DFT (r2SCAN) run on LiCuMgSiSe2S2 [P-421m, No. 113] finished: volume = 21 Å³/atom
DFT (r2SCAN) run on ZnBeSe2 [Pm, No. 6] finished: heat of formation = -0.9 eV atom⁻¹
r2SCAN+rVV10 run on Ca4(CN2)N2 [Pnma, No. 62] finished: bulk modulus B = 70 GPa
r2SCAN+rVV10 run on Pt5CuAs [P4/mmm, No. 123] finished: shear modulus G = 70 GPa, Young's modulus of elasticity = 190 GPa
DFT (r2SCAN) run on spinel HgAl2S4, (311) facet finished: surface energy per unit area = 0.5 J/m^2
DFT (r2SCAN) run on YFe3GaB [P6/mmm, No. 191] finished: density ρ = 6.82 g/cc, energy relative to competing phases = 92 meV per atom, E_coh per atom = 4.81 eV atom⁻¹, electronic DOS g(EF) = 0.33 per eV per atom
r2SCAN+rVV10 run on TiF4 [I4/mmm, No. 139], spin polarisation off finished: heat of formation = -3.6 eV atom⁻¹; vs lab value: TiF4 (Pnma): formation enthalpy -1649 kJ/mol (298 K, fluorine bomb calorimetry)
the study of adsorption in HSE06+D4 (starting from r2SCAN's structures) run on Ag2HgSiSeS3 [Cm, No. 8], (010) facet finished: CO adsorption energy (HSE06+D4) = -0.48 eV
hybrid DFT (HSE06) run on Ca5Sn2As6 [C2/m, No. 12] finished: calculated direct band gap = 1.54 eV, calculated electronic band gap Eg with SOC included = 1.26 eV
derived from HSE06, and from the study of self-trapping (r2SCAN, with the carrier's self-interaction removed), with any spin-orbit correction run on alpha-Ga2O3 finished: calculated bandgap with any SOC correction, minus the depth of the hole polaron level = 2.82 eV
r2SCAN+U ΔSCF, scaled to measurement run on Ba4Sr5B6N12 [P-43m] finished: estimated energy of the first Ce³⁺ 4f–5d absorption band = 2.51 eV
DFT (r2SCAN) run on chrysoberyl (BeAl2O4) finished: magnetization M = 0.0 μB/atom